When a Ga-site vacancy close to the Al2O3/In0.5Ga0.5As(001) interface (As-terminated substrate) (5.4 Å into the In0.5Ga0.5As from interface 1, the upper As-terminated (001) face of In0.5Ga0.5As against Al2O3, at a site bonded to 4 As) is calculated with HSE06 (remark: one site in one model; one charge is only metastable; not converged with the cell's size; this method missed its lab check; includes rebonding), the optical (vertical) defect level for charge -2 → -1, referenced to the valence band edge of In0.5Ga0.5As is -0.03 eV, the E(q = -1, geometry of q = -2) − E(q = -1, relaxed geometry) is 0.63 eV and the mass-weighted atomic displacement on charge capture or emission, ΔQ (-1/-2) is 18.5 amu^½ Å.